First-principles data

Crystal	Case	Functional	Remark	Adiabatic IE [eV]
gaseous TeH(OtBu)	name: (tert-butoxo)hydridotellurium	B2GP-PLYP-D3(BJ)//ωB97X-D3(BJ)	not checked against measurements; the ion is at best metastable	7.86